Task: estimate the r2SCAN meta-GGA result for Fr3CrH6 (space group Fm-3m, no. 225).
Answer: average Bader charge of Fr 0.80 e, average Bader charge of Cr 1.26 e and average Bader charge of H -0.61 e

Task: estimate the r2SCAN meta-GGA result for Mg2NiPt (space group Fm-3m, no. 225).
Answer: average Bader charge of Mg 1.60 e, average Bader charge of Ni -0.78 e and average Bader charge of Pt -2.42 e

Q: What does r2SCAN+rVV10 give for Ba2MnS4 (space group I4/mmm, no. 139)?
A: The average Bader charge of Ba is 1.48 e, the average Bader charge of Mn is 1.34 e and the average Bader charge of S is -1.08 e.

Q: What does r2SCAN meta-GGA give for Sr3LuIrO6 (space group R-3c, no. 167)?
A: The average Bader charge of Sr is 1.58 e, the average Bader charge of Lu is 2.06 e, the average Bader charge of Ir is 1.23 e and the average Bader charge of O is -1.34 e.

Task: estimate the r2SCAN+rVV10 result for Ag2SnSe3 (space group Imm2, no. 44).
Answer: average Bader charge of Ag 0.33 e, average Bader charge of Sn 1.23 e and average Bader charge of Se -0.63 e

Q: What does r2SCAN meta-GGA give for CoIr (space group Pnma, no. 62)?
A: The average Bader charge of Co is 0.41 e and the average Bader charge of Ir is -0.41 e.

Q: What does r2SCAN+rVV10 give for C3H4EuN4O3 (space group P2_1/c, no. 14)?
A: The average Bader charge of Eu is 1.69 e, the average Bader charge of C is 2.01 e, the average Bader charge of O is -1.31 e, the average Bader charge of N is -1.42 e and the average Bader charge of H is 0.48 e.

Task: estimate the r2SCAN meta-GGA result for ordered Cd0.25Zn0.75O (space group P3m1, no. 156).
Answer: average Bader charge of Cd 1.18 e, average Bader charge of Zn 1.28 e and average Bader charge of O -1.26 e

Task: estimate the r2SCAN+rVV10 result for RbK3Na2Br6 (space group C2/m).
Answer: average Bader charge of Rb 0.82 e, average Bader charge of K 0.83 e, average Bader charge of Na 0.89 e and average Bader charge of Br -0.85 e

Q: What does r2SCAN+rVV10 give for Rb2LiGeI5 (space group Cmc2_1, no. 36)?
A: The average Bader charge of Rb is 0.82 e, the average Bader charge of Li is 0.89 e, the average Bader charge of Ge is 0.78 e and the average Bader charge of I is -0.66 e.

Task: estimate the r2SCAN meta-GGA result for RaSrBiCmO6 (space group P-1, no. 2).
Answer: average Bader charge of Ra 1.61 e, average Bader charge of Sr 1.64 e, average Bader charge of Bi 2.52 e, average QTAIM charge on Cm 2.10 e and average Bader charge of O -1.31 e

Q: What does r2SCAN meta-GGA give for ordered Ba0.05Sr0.2Ca0.75 (space group P4/mmm, no. 123)?
A: The average Bader charge of Ba is 0.62 e, the average Bader charge of Sr is 0.85 e and the average Bader charge of Ca is -0.27 e.